- rhombohedral Zr<sub>2</sub>NO in R-3m: SevenNet-0 (machine-learned potential) bulk modulus 203 GPa
- wurtzite aluminium nitride in P6<sub>3</sub>mc, under 10 GPa: MEAM (force field) bulk modulus 285 GPa [observed: AlN (P63mc) at ambient pressure: bulk modulus 201 GPa]
- MgCu4S5 in R3m: MACE-MPA-0 (machine-learned potential) bulk modulus 67 GPa
- trigonal In<sub>3</sub>P<sub>2</sub>As in P3m1: LDA bulk modulus 67 GPa
- β1-PdZn: RPBE bulk modulus 128 GPa
- NaIn3 in Pm-3m: PBEsol bulk modulus 36 GPa
- wurtzite aluminium antimonide: PBE bulk modulus 50 GPa [observed: AlSb (F-43m): bulk modulus 58.1 GPa]
- tetragonal HfZrGe<sub>2</sub>O<sub>8</sub> in I-4m2: MACE-MPA-0 (machine-learned potential) bulk modulus 194 GPa
- Li3NbO8 in I-42m: PBEsol bulk modulus 56 GPa
- tetragonal RbCdSb in P4/nmm: PET-OMAD-S (machine-learned potential) bulk modulus 20 GPa
- tetragonal sodium monophosphide (NaP) in P4/mmm: MACE-MPA-0 (machine-learned potential) bulk modulus 42 GPa
- cubic VRuSi in F-43m: LDA bulk modulus 196 GPa